First-principles data

## InGaZnO₄ (amorphous, quench rate = 270 K/ps), O atom (bonded to 2 In, 1 Ga and 1 Zn; 3.92 Å from the defect) at an O vacancy holding one H (charge +1; as H on metal; the missing O was bonded to 1 In and 2 Zn; nearest metals Zn at 1.8 Å, In at 2.2 Å, Zn at 2.3 Å, In at 2.8 Å and Ga at 3.1 Å)
HSE06 on r²SCAN geometries results
remark: such values missed their lab check; a learned potential made the glass; includes a lasting rearrangement of the glass
NQCC C_Q for ¹⁷O: 2.55 MHz